transition-state theory on optB88-vdW//r2SCAN+rVV10 gives the reaction O-[C5H13O2Si]* + Hf(OtBu)4 → O-Hf(OtBu)3* + [C5H13O2Si]OtBu (Hf(OtBu)4 = tetrakis(tert-butoxo)hafnium) at a full inhibitor layer of trimethoxy(propyl)silane (bound by Si(nPr)(OMe)3 + H* → SiC5H13O2* + CH4O; 2.8 per nm²) on amorphous SiO2 with 4.1 OH per 100 Å² of surface (1.45 nm² cell, gas at 10 Pa) (remark: not checked against measurements; from a constrained structure, not a true saddle; one patch of a glass that a learned potential made; the slab has a lower form; with estimated vibrations) a lg(k/s⁻¹) for the reaction starting from the adsorbed state, 250 °C of -43.4.